{"formula": "Cu₂S₃", "sg": "R-3m, rhombohedral", "xc": "HSEsol", "computed energy band gap [eV]": 0.0}
{"formula": "NiAg5", "sg": "Cmmm", "xc": "PBEsol+DMFT", "computed energy band gap [eV]": 0.0}
{"formula": "In₂Al₄As₅P", "sg": "P3m1, trigonal", "case": "constrained to the Ga₂Al₄As₅P lattice", "xc": "HSE06", "computed energy band gap [eV]": 1.7}
{"formula": "ordered InP₀.₂₅As₀.₂₅Sb₀.₅", "sg": "Pmm2, orthorhombic", "xc": "HSE06", "computed energy band gap [eV]": 0.3}
{"formula": "MgMnRh₂", "sg": "Fm-3m, cubic", "xc": "PBEsol", "remark": "not the ground state", "computed energy band gap [eV]": 0.0}
{"formula": "Ce₂Ir₃PdSi₄", "sg": "P-4m2, tetragonal", "xc": "HSE06", "computed energy band gap [eV]": 0.0}
{"formula": "PtNiCu₂Al₆", "sg": "P3m1, trigonal", "case": "+1% equibiaxial strain in (0001)", "xc": "TM", "computed energy band gap [eV]": 0.0}
{"formula": "15R-SiC", "sg": "R3m, rhombohedral", "observed": "band gap = 3.02 eV (15R, 0 K, indirect)", "xc": "HSE06", "computed energy band gap [eV]": 2.9}
{"formula": "YSc2InN4", "sg": "P2/m", "xc": "B3LYP", "computed energy band gap [eV]": 2.3}
{"formula": "γ′-NbCo₃", "xc": "N12", "computed energy band gap [eV]": 0.0}
{"formula": "C₁₆H₁₀HgN₄O₂", "sg": "P-1, triclinic", "case": "at p = 3 GPa", "xc": "LDA", "computed energy band gap [eV]": 1.5}
{"formula": "C₂H₈FN₄O₄P", "sg": "Cc, monoclinic", "case": "uniaxially strained by -1.5% along [001]", "xc": "DD-RSH-CAM", "computed energy band gap [eV]": 9.6}
{"formula": "W₅Ta", "sg": "P4/mmm, tetragonal", "xc": "HSE06", "computed energy band gap [eV]": 0.0}
{"formula": "chalcopyrite ZnGeAs₂", "case": "at p = 0.5 GPa", "observed": "ZnGeAs2 (chalcopyrite, I-42d) at ambient pressure: band gap = 1.15 eV (at Γ)", "xc": "B1WC", "computed energy band gap [eV]": 1.2}
{"formula": "Pb₃Ge₅Se₂Te₆", "sg": "Cm, monoclinic", "case": "uniaxially strained by +0.5% along [100]", "xc": "rMS-RPBEl", "computed energy band gap [eV]": 0.4}
{"formula": "Ti₃VO₈", "sg": "Immm, orthorhombic", "xc": "PBEsol+DMFT", "computed energy band gap [eV]": 0.0}
{"formula": "Au₂Pt₇", "sg": "P-31m, trigonal", "case": "constrained to the Ru₂Pt₇ lattice", "xc": "r2SCAN+SOC", "computed energy band gap [eV]": 0.0}
{"formula": "In2Ti2O7", "sg": "C2/m", "case": "+2% biaxial strain in the (001) plane", "xc": "HLE17", "computed energy band gap [eV]": 3.4}
{"formula": "ordered Hf₀.₂₅Zr₀.₂₅Ti₀.₅Se₂", "case": "two-dimensional crystal", "xc": "N12-SX", "computed energy band gap [eV]": 0.6}
{"formula": "ZrNi₂In₅", "sg": "I4/mmm, tetragonal", "case": "+1.5% equibiaxial strain in (001)", "xc": "HSE06", "computed energy band gap [eV]": 0.0}
{"formula": "Ag3Cu5", "sg": "P2/m", "case": "-1.5% biaxial strain in the (001) plane", "xc": "LDA", "computed energy band gap [eV]": 0.0}
{"formula": "C4H9PO4Se", "sg": "Pc", "xc": "rVV10", "computed energy band gap [eV]": 3.4}
{"formula": "dehydroxylated pyrophyllite (Al2Si4O11)", "sg": "P-1", "xc": "vdW-DF2", "computed energy band gap [eV]": 4.8}
{"formula": "SbGaS₂Se", "sg": "Cm, monoclinic", "xc": "LDA", "computed energy band gap [eV]": 0.7}